DFT results

- MoNbCN in P21/m: PET-OMat-S (machine-learned potential) Hill-averaged shear modulus GH 127.3 GPa, modulus of elasticity (Hill average) 327.4 GPa, ν (Hill average) 0.286, polycrystalline P-wave velocity 7.193 km/s, vt (polycrystal) 3.937 km/s, Debye characteristic temperature from elastic data 590.1 K
- hcp nickel, sheared by +1.5% between the [1-100] and [11-20] axes: DFT-LDA net magnetization 0.6 μ_B/atom [experimental value: unstrained Ni (fcc, Fm-3m): saturation moment per atom 0.604 μB]
- Pt3Au6Zn2Hg in Cmm2: GGA-PBEsol polycrystalline P-wave velocity 3.501 km/s, vt (polycrystal) 1.395 km/s, Debye characteristic temperature from elastic data 186.1 K
- Cs2Ga2BrCl5 in P1, (001)-plane biaxial strain: -1%: GGA-PBEsol static dielectric constant 6
- ordered Si0.125Ge0.875 in P-4m2, under uniaxial strain of -1% in the [110] direction: GGA-PBEsol V/N 22 A^3/atom
- GaAl3N4 in P-4m2, +1% biaxial strain in the (100) plane: GGA-PBEsol minimum optical phonon frequency ω_min at the Γ point (imaginary modes negative) 179.7 cm-1, κl,avg (300 K) 105.3 W m-1 K-1, lattice contribution to the thermal conductivity normal to the c axis at 300 K 126.7 W m-1 K-1, κL along the c axis at 300 K 62.69 W m-1 K-1, average κL at 300 K (isotopically pure) 108.8 W m-1 K-1
- Sr2MgSbAs in Cmc21: DD-r2SCANH calculated bandgap 1.8 eV
- 3R-TaSe2 in R3m, at 4 GPa: HSE06+D3(BJ) DOS within ~0.2 eV of EF 0.588 states/eV per atom, avg. Fermi velocity vF 3.798 10⁵ m/s
- CaRhNiGe2 in I-4m2, on the lattice of CaRhNiSi2: HSE (remark: without LO-TO splitting) top zone-centre optical mode 300 cm-1
- Cu2ZnGeTe4 in I-4, under uniaxial strain of -2% in the [100] direction: GGA-PBEsol minimum optical phonon frequency ω_min at the Γ point (imaginary modes negative) 52.70 cm-1
- Y2Ni2Te in P-6m2, +2% biaxial strain in the (0001) plane, other dimensions held: revTPSS calculated bandgap 0.0 eV
- Zr2Ti2C3 in R-3m: r²SCAN DOS within ~0.2 eV of EF 0.654 states/eV per atom
- GaVO4 in I41/a: HSE (remark: doubtful: it relaxed to a cell whose proportions differ from the given one's by over 8%) electron effective mass 1.85 m_e
- CaZn3SeTe3 in R3m: GW (G0W0 from HSE06) calculated smallest valence-to-conduction band gap at the same k-point 2.729 eV
- Cs2RbPF6 in Fm-3m: PET-MAD-S 1.6 (machine-learned potential) V/N 20 A^3/atom
- TiNb2B4 in Immm: rMS-RPBEl V/N 10 A^3/atom